Q: What does r2SCAN give for V5W2Al [I4/mmm, tetragonal]?
A: The bulk modulus B0 is 218 GPa.

Q: What does r2SCAN+rVV10 give for AgIn5Te4Se4 [P-42m, tetragonal]?
A: The bulk modulus B0 is 31 GPa.

Task: estimate the r2SCAN result for YTaPt2Sn2 [Pmn21, orthorhombic].
Answer: bulk modulus B0 133 GPa

Task: estimate the r2SCAN result for Sc6CoBi2 [P-62m].
Answer: bulk modulus B0 72 GPa

Q: What does r2SCAN+rVV10 give for C7H8Br2 [P-1, triclinic]?
A: The bulk modulus B0 is 10 GPa.

Q: What does r2SCAN give for PdPt12In3 [P4/mmm, tetragonal]?
A: The bulk modulus B0 is 226 GPa.

Q: What does r2SCAN give for Ba2HfF8 [Pnma, orthorhombic]?
A: The bulk modulus B0 is 57 GPa.

Q: What does r2SCAN give for Ti6ZnSb2 [P-62m, hexagonal]?
A: The bulk modulus B0 is 122 GPa.

Task: estimate the r2SCAN result for yttrium oxyorthogermanate [Pnma, orthorhombic].
Answer: bulk modulus B0 152 GPa

Q: What does r2SCAN give for Sr3In2F12 [P4/mbm, tetragonal]?
A: The bulk modulus B0 is 74 GPa.

Q: What does r2SCAN give for FePdPt6 [P4/mmm, tetragonal]?
A: The bulk modulus B0 is 247 GPa.

Q: What does r2SCAN+U give for La2MnCrO6 [P-1, triclinic]?
A: The bulk modulus B0 is 168 GPa.

Q: What does r2SCAN give for Ba2AgZn [Amm2, orthorhombic]?
A: The bulk modulus B0 is 20 GPa.

Task: estimate the r2SCAN+rVV10 result for Hf2TiTe4 [C2/m].
Answer: bulk modulus B0 59 GPa

Q: What does r2SCAN give for Sr2CuAg [Amm2, orthorhombic]?
A: The bulk modulus B0 is 30 GPa.

Task: estimate the r2SCAN result for AgZnPdF6 [C2/c, monoclinic].
Answer: bulk modulus B0 52 GPa

Q: What does r2SCAN+U give for Mg2MnNbO6 [P1]?
A: The bulk modulus B0 is 167 GPa.

Q: What does r2SCAN give for Nb3Rh2Au [P4/mmm, tetragonal]?
A: The bulk modulus B0 is 218 GPa.

Task: estimate the r2SCAN result for NbRu6Ga5 [Cmmm].
Answer: bulk modulus B0 234 GPa

Task: estimate the r2SCAN result for MgMoRu2 [Fm-3m].
Answer: bulk modulus B0 229 GPa

Q: What does r2SCAN give for MgPdPt4As [P4/mmm]?
A: The bulk modulus B0 is 191 GPa.

Task: estimate the r2SCAN result for MnPd4Al3 [R-3m, rhombohedral].
Answer: bulk modulus B0 161 GPa

Task: estimate the r2SCAN+rVV10 result for K5BrCl4 [C2/m].
Answer: bulk modulus B0 20 GPa

Q: What does r2SCAN give for Rh2Ge [Pnma, orthorhombic]?
A: The bulk modulus B0 is 222 GPa.